First-principles data

## ZrPd5Ga2 (I4/mmm)
r²SCAN results
density of electronic states at εF: 0.31 per eV per atom

## AgNi6Y12 (Im-3)
r²SCAN results
density of electronic states at εF: 0.92 per eV per atom

## Ga3Ge2In3Zn (P-62m)
r²SCAN results
density of electronic states at εF: 0.39 per eV per atom

## LaHfZrIr2 (I-4m2)
r²SCAN results
density of electronic states at εF: 0.75 per eV per atom

## Ta8Ti (I4/mmm)
r²SCAN results
density of electronic states at εF: 1.42 per eV per atom

## BaCa9Sr2 (P4/mmm)
r²SCAN results
density of electronic states at εF: 1.02 per eV per atom

## Ge2In3PdSr3 (P-62m)
r²SCAN results
density of electronic states at εF: 0.39 per eV per atom

## NbFeP (Pnma)
r²SCAN results
density of electronic states at εF: 0.26 per eV per atom

## Zr2Al3Si2 (C2/m)
r²SCAN results
density of electronic states at εF: 0.36 per eV per atom

## Mn3OsTa2 (R-3m)
r²SCAN results
density of electronic states at εF: 0.83 per eV per atom

## Mg6RhPd5 (Cmmm)
r²SCAN results
density of electronic states at εF: 0.31 per eV per atom

## CrPd9Sn2 (P4/mmm)
r²SCAN results
density of electronic states at εF: 0.70 per eV per atom

## YPt7Sn2P2 (I4/mmm)
r²SCAN results
density of electronic states at εF: 0.30 per eV per atom

## Au2Sc7Se2 (Imm2)
r²SCAN results
density of electronic states at εF: 0.69 per eV per atom

## PdPtSr2 (P21/m)
r²SCAN results
density of electronic states at εF: 0.18 per eV per atom

## Ca2Ni3PtSi4 (P-4m2)
r²SCAN results
density of electronic states at εF: 0.47 per eV per atom

## La2MgO12Ru2Sr4 (P4/nmm)
r²SCAN results
density of electronic states at εF: 0.14 per eV per atom

## RuSrZn3 (C2/m)
r²SCAN results
density of electronic states at εF: 0.22 per eV per atom

## Cr3V (Fm-3m)
r²SCAN results
density of electronic states at εF: 0.61 per eV per atom

## CrNi3O16P4 (Pm)
r2SCAN+U results
density of electronic states at εF: 0.10 per eV per atom

## PrAg2Si2 (I4/mmm)
r²SCAN results
density of electronic states at εF: 0.22 per eV per atom

## rutile tantalum dioxide (P42/mnm)
r²SCAN results
density of electronic states at εF: 0.37 per eV per atom

## Au8GeZn2 (Cm)
r²SCAN results
density of electronic states at εF: 0.25 per eV per atom

## AuSi3Y2 (Fmmm)
r²SCAN results
density of electronic states at εF: 0.32 per eV per atom